{"compound": "PuI3", "space_group": "Cmcm", "system": "sheet, 2 layers", "method": "optPBE-vdW", "remark": "doubtful", "work function [eV]": 5.52}
{"compound": "Ti4In2CO", "space_group": "#164", "system": "N at the C position, 1 out of 4", "method": "r²SCAN", "density of states within about 0.4 eV of the Fermi level [states/eV per atom]": 0.548}
{"compound": "Ta2NbCN2", "space_group": "#156", "system": "Zr at the Nb position, 1 out of 4", "method": "HISS", "density of states within about 0.4 eV of the Fermi level [states/eV per atom]": 0.332}
{"compound": "NaAgAlBS4", "space_group": "#5", "method": "PBEsol", "lattice constant a [Å]": 8.010, "lattice constant b [Å]": 9.429, "lattice constant c [Å]": 5.665, "density [g/cm³]": 3.258, "mean distance to the nearest neighbour [Å]": 2.146, "mean distance from Ag to its 4 nearest neighbours [Å]": 2.613}
{"compound": "Sn2GeS2Se4", "space_group": "#12", "system": "ultrathin sheet, 1L", "method": "SCAN+rVV10", "computed smallest direct gap [eV]": 0.721}
{"compound": "Pt2NiCu5(11-20) slab", "space_group": "#160", "system": "film thickness 3.9 Å", "method": "r²SCAN", "work function [eV]": 4.62}
{"compound": "1T-PtSe2", "method": "OFR2", "density of states within about 0.4 eV of the Fermi level [states/eV per atom]": 0.236}
{"compound": "Nb2Ni2GeSi(010) slab", "space_group": "#26", "system": "film thickness 7.1 Å", "method": "r2SCAN+rVV10", "computed band gap [eV]": 0.00}
{"compound": "Mg3Cd3S2Se4", "space_group": "#156", "system": "Cl at the S position (next to 4 Mg), 1 out of 8", "method": "r²SCAN", "remark": "doubtful", "substitution energy [eV]": 1.33}
{"compound": "Ba3Nb2S7", "space_group": "#139", "system": "neutral S vacancy (site 1 of 3), pure-element reservoirs, 24-atom supercell", "method": "PBEsol", "defect formation energy [eV]": 2.56}
{"compound": "Pd2Ag2Zn", "space_group": "#139", "method": "PBEsol", "computed band gap [eV]": 0.00}
{"compound": "BaSr3Cd4Sb4Br4", "space_group": "Pm", "method": "HSE06", "remark": "doubtful: it includes the strain energy of another functional's geometry", "energy of mixing from SrCdSbBr and BaCdSbBr in the R-3m structure [meV/atom]": -0.387}
{"compound": "CaTi2O4", "space_group": "#63", "system": "Y at the Ca position, 1 out of 6", "method": "PET-OMat-S (machine-learned potential)", "substitution energy [eV]": -0.06}
{"compound": "Ba3Al5", "space_group": "P63/mmc", "system": "Ge substituting for Al (3-fold site), 1 in 20", "method": "HSE06", "substitution energy [eV]": -0.78}
{"compound": "YBO2Se(100) slab", "space_group": "#36", "system": "film thickness 11.2 Å", "method": "PBEsol", "surface energy [J/m²]": 0.43}
{"compound": "TiMo2", "space_group": "#227", "system": "Mn at the Mo position, 1 out of 16", "method": "LDA", "density of states within about 0.4 eV of the Fermi level [states/eV per atom]": 0.764}
{"compound": "YNi2SiP", "space_group": "I4mm", "system": "(100) surface, 7.7 Å film", "method": "HSEsol", "remark": "doubtful: it includes the strain energy of another functional's geometry", "surface energy [J/m²]": 2.01}
{"compound": "MnPt4PdAs", "space_group": "P4/mmm", "system": "neutral Pt-on-Pd antisite, 28-atom cell", "method": "PBEsol+DMFT", "largest lasting moment of a d shell in the paramagnet [μB]": 4.140, "largest instantaneous moment of a d shell [μB]": 4.219}
{"compound": "Mo4C3", "space_group": "#160", "method": "r²SCAN", "lattice constant a [Å]": 3.014, "lattice constant c [Å]": 29.92}
{"compound": "MgFeIr2(110) slab", "space_group": "#225", "system": "film thickness 8.5 Å", "method": "PBEsol", "density of states within about 0.2 eV of the Fermi level [states/eV per atom]": 0.956, "spin polarisation near the Fermi level [%]": 14.67, "largest spin moment on one atom [μB]": 2.821, "magnetocrystalline anisotropy (positive for an easy axis) [meV/atom]": 1.238, "magnetocrystalline anisotropy per area of the film (positive for an easy axis) [mJ/m²]": 12.34, "orbital moment of the most magnetic element [μB]": 0.134}
{"compound": "ScZnGaAl", "space_group": "#47", "system": "neutral C interstitial defect, pure-element reservoirs, 32-atom supercell", "method": "SG4", "defect formation energy [eV]": 1.08}
{"compound": "HfTiGe2O8", "space_group": "#8", "system": "neutral Ti-on-Ge antisite defect (site 2 of 2), pure-element reservoirs, 36-atom supercell", "method": "SevenNet-l3i5 (machine-learned potential)", "defect formation energy [eV]": -4.57}
{"compound": "SrIrRh2Ga4", "space_group": "#166", "method": "PET-MAD-S 1.6 (machine-learned potential)", "bulk modulus [GPa]": 101}
{"compound": "Ti2Sn3SSe9", "space_group": "Cm", "method": "rVV10", "mean spacing of the layers [Å]": 5.941}